{"formula": "a-InGaZnO4 model prepared by cooling at 3 K/ps", "case": "O atom (bonded to 1 In, 1 Ga and 2 Zn; 2.94 Å from the defect) at an O vacancy (charge 0; the missing O was bonded to 2 Ga and 1 Zn; nearest metals Zn at 1.4 Å, Ga at 1.6 Å, Ga at 2.6 Å, Ga at 3.2 Å and Zn at 3.5 Å)", "xc": "LAK on r2SCAN geometries", "remark": "such values missed their lab check; a learned potential made the glass", "quadrupole coupling C_Q of ¹⁷O [MHz]": -2.25}